Computed values

Formula & Space group & Method & Remark & net magnetization [μB/atom] & measured \\
\hline
orthorhombic Al5Ni15Ce4 & No. 38 & r²SCAN & the magnetic order is undecided & 0.02 & - \\
tetragonal RuSrSi & No. 129 & r²SCAN & - & 0.00 & - \\
trigonal Mn2SeO6 & No. 149 & r²SCAN+U & - & 0.89 & - \\
orthorhombic NiGd & No. 63 & r²SCAN & - & 3.72 & saturation moment per atom = 3.7 μB (bulk magnetization) \\
orthorhombic Co8P & No. 65 & r²SCAN & the magnetic order is undecided & 1.41 & - \\
monoclinic Ba2N4C & No. 13 & r²SCANh & - & 0.00 & - \\
tetragonal Be4URbP4 & No. 123 & r²SCAN & - & 0.00 & - \\
monoclinic W2HfO8 & No. 3 & r²SCANh & - & 0.00 & - \\
BeSbO2F & P21 & rev-vdW-DF2 & - & 0.00 & - \\
orthorhombic TaICl3 & No. 71 & r²SCAN+rVV10 & - & 0.00 & - \\
SiO2 & P21/c & GGA-PBE & - & 0.00 & - \\
tetragonal Be4Ni3V & No. 123 & r²SCAN & - & 0.35 & - \\